Simulation summary

CrVO3(OH) (Pm, #6)
functional: r2SCAN+U+rVV10
volume: 8.8 Å³/atom

MnAg7O2 (R-3m, #166)
functional: r2SCAN
volume: 15.2 Å³/atom